{"compound": "Sc4MgMn", "space_group": "F-43m", "method": "PBEsol", "net magnetic moment [μB per atom]": 0.00}
{"compound": "Zr5O3", "space_group": "Pmc2_1, No. 26", "method": "r²SCAN", "net magnetic moment [μB per atom]": 0.00}
{"compound": "Mn2IrPd2Zn", "space_group": "P4/mmm, No. 123", "method": "r²SCAN", "net magnetic moment [μB per atom]": 0.06}
{"compound": "ScTeI7", "space_group": "P2_1/c, No. 14", "method": "r²SCAN+rVV10", "net magnetic moment [μB per atom]": 0.00}
{"compound": "protoenstatite (MgSiO3)", "method": "SCAN", "net magnetic moment [μB per atom]": 0.00}
{"compound": "Ge2Sb4Se3", "space_group": "P-3m1, No. 164", "method": "r²SCAN+D4", "net magnetic moment [μB per atom]": 0.00}
{"compound": "Ca2CuIn", "space_group": "Fmmm, No. 69", "method": "r²SCAN", "net magnetic moment [μB per atom]": 0.00}
{"compound": "AgGa4GeSb3", "space_group": "P-43m, No. 215", "method": "r²SCAN+D4", "net magnetic moment [μB per atom]": 0.00}
{"compound": "GaSiBO5", "space_group": "P1", "method": "r²SCAN", "net magnetic moment [μB per atom]": 0.00}
{"compound": "Ti7CrAl4N4", "space_group": "P6_3mc, No. 186", "method": "r²SCAN", "net magnetic moment [μB per atom]": 0.00}
{"compound": "CsIO3", "space_group": "R3m, No. 160", "method": "r²SCANh", "net magnetic moment [μB per atom]": 0.00}
{"compound": "Y2MnMoO6", "space_group": "P2_1/c, No. 14", "method": "r²SCAN+U", "net magnetic moment [μB per atom]": 0.30}
{"compound": "Cu2CoScO5", "space_group": "Pna2_1, No. 33", "method": "r²SCAN+U", "net magnetic moment [μB per atom]": 0.22}
{"compound": "TiVOsAl", "space_group": "F-43m, No. 216", "method": "r²SCAN", "net magnetic moment [μB per atom]": 0.60}
{"compound": "TiRu2P3", "space_group": "C2/m, No. 12", "method": "r²SCAN+rVV10", "net magnetic moment [μB per atom]": 0.00}
{"compound": "CoGaNbO6", "space_group": "P2_12_12_1, No. 19", "method": "r²SCAN+U", "net magnetic moment [μB per atom]": 0.00}
{"compound": "ZrSnS4", "space_group": "P63/mmc", "method": "r²SCAN+rVV10", "net magnetic moment [μB per atom]": 0.00}
{"compound": "Fe2GeO4", "space_group": "Fd-3m, No. 227", "method": "r²SCAN+U", "net magnetic moment [μB per atom]": 0.00}
{"compound": "TiPd3Si3", "space_group": "P-62m, No. 189", "method": "r²SCAN", "remark": "the magnetic order is undecided", "net magnetic moment [μB per atom]": 0.05}
{"compound": "Li7Sc8Cu8BeGa6Al", "space_group": "R3m", "method": "PBEsol", "net magnetic moment [μB per atom]": 0.00}
{"compound": "GaTiN2", "space_group": "Amm2, No. 38", "method": "r²SCAN", "net magnetic moment [μB per atom]": 0.00}
{"compound": "Ti3B2", "space_group": "C2/m, No. 12", "method": "r²SCAN", "net magnetic moment [μB per atom]": 0.00}
{"compound": "Sn4Sb3", "space_group": "R-3m, No. 166", "method": "r²SCAN+rVV10", "net magnetic moment [μB per atom]": 0.00}
{"compound": "InTiIrO5", "space_group": "Pna21", "method": "r²SCAN+U", "net magnetic moment [μB per atom]": 0.00}
{"compound": "MnRuO4", "space_group": "I4_1md, No. 109", "method": "r²SCANh", "net magnetic moment [μB per atom]": 0.00}
{"compound": "FeNi2Au", "space_group": "Pmc2_1, No. 26", "method": "r²SCAN", "remark": "the magnetic order is undecided", "net magnetic moment [μB per atom]": 1.10}
{"compound": "Sr2YAlO5", "space_group": "Pnma, No. 62", "method": "r²SCAN", "net magnetic moment [μB per atom]": 0.00}
{"compound": "LaHfAsO6", "space_group": "P312, No. 149", "method": "r²SCAN+rVV10", "net magnetic moment [μB per atom]": 0.00}
{"compound": "AlNb3O6", "space_group": "R3m, No. 160", "method": "r²SCAN", "remark": "the magnetic order is undecided", "net magnetic moment [μB per atom]": 0.00}
{"compound": "LaRhB", "space_group": "Pmma, No. 51", "method": "r²SCAN", "net magnetic moment [μB per atom]": 0.00}
{"compound": "Nb5S2", "space_group": "I4/mmm, No. 139", "method": "r²SCAN+rVV10", "net magnetic moment [μB per atom]": 0.00}
{"compound": "Bi2ZrO5", "space_group": "P-1, No. 2", "method": "r²SCAN+rVV10", "net magnetic moment [μB per atom]": 0.00}